2×1-reconstructed Si(001) with unrebonded SB steps, otherwise H-terminated, reaction GeH4(g) → GeH3* + H* (dissociative adsorption) at two neighbouring atoms of a step's edge (bare Si and bare Si), 4.73 nm² cell by transition-state theory on HSE06-D3(BJ)//r2SCAN+rVV10 (remark: r2SCAN+rVV10 missed its lab check on barriers; a spin crossing wasn't calculated) → log10 of the reaction rate per free site in s⁻¹ from the gas at 1 Torr and 400 °C 3.9, log10 of the reaction rate per free site in s⁻¹ from the gas at 1 Torr and 600 °C 3.6, log10 of the reaction rate per free site in s⁻¹ from the gas at 1 Torr and 800 °C 3.5, log10 of the reaction rate per free site in s⁻¹ from the gas at 1 Torr and 1000 °C 3.5, log10[k(400 °C)/s⁻¹], starting from the adsorbed state 10.3, log10[k(600 °C)/s⁻¹], starting from the adsorbed state 10.4
α-quartz SiO2(10-10) with 7.6 vicinal silanols per nm², reaction O-H* + HfCl4 → O-HfCl3* + HCl (first ligand exchange), 1.31 nm² cell by transition-state theory on rev-vdW-DF2//r2SCAN+rVV10 (remark: r2SCAN+rVV10 missed its lab check on barriers; a lower path may exist) → log10 of the reaction rate per free site in s⁻¹ from the gas at 1 Torr and 100 °C 2.6, log10 of the reaction rate per free site in s⁻¹ from the gas at 1 Torr and 200 °C 2.4, log10 of the reaction rate per free site in s⁻¹ from the gas at 1 Torr and 300 °C 2.3, log10 of the reaction rate per free site in s⁻¹ from the gas at 1 Torr and 400 °C 2.2, log10[k(100 °C)/s⁻¹], starting from the adsorbed state 4.8, log10[k(200 °C)/s⁻¹], starting from the adsorbed state 6.7
chlorine-terminated Si(001)-2×1 surface, reaction P(SiH3)3(g) + Cl* → P(SiH3)2* + SiH3Cl(g) (exchange with a surface group; the two bonds swap partners) at a surface Ge atom next to Si, 2.36 nm² cell by transition-state theory on ωB97M-V//r2SCAN+rVV10 (remark: not checked against measurements) → log10 of the reaction rate per free site in s⁻¹ from the gas at 1 Torr and 400 °C -5.8, log10 of the reaction rate per free site in s⁻¹ from the gas at 1 Torr and 600 °C -4.7, log10 of the reaction rate per free site in s⁻¹ from the gas at 1 Torr and 800 °C -4.0, log10 of the reaction rate per free site in s⁻¹ from the gas at 1 Torr and 1000 °C -3.5, log10[k(400 °C)/s⁻¹], starting from the adsorbed state 2.9, log10[k(600 °C)/s⁻¹], starting from the adsorbed state 4.4
otherwise H-terminated Ge(110), reaction Si2H6(g) → Si2H5* + H* (dissociative adsorption) at two bonded surface atoms (bare Ge and bare Ge), 1.36 nm² cell by transition-state theory on HSE06-D3(BJ)//r2SCAN+rVV10 (remark: r2SCAN+rVV10 missed its lab check on barriers) → log10 of the reaction rate per free site in s⁻¹ from the gas at 1 Torr and 300 °C 0.2, log10 of the reaction rate per free site in s⁻¹ from the gas at 1 Torr and 400 °C 0.5, log10 of the reaction rate per free site in s⁻¹ from the gas at 1 Torr and 500 °C 0.7, log10[k(300 °C)/s⁻¹], starting from the adsorbed state 5.8, log10[k(400 °C)/s⁻¹], starting from the adsorbed state 6.7, log10[k(500 °C)/s⁻¹], starting from the adsorbed state 7.4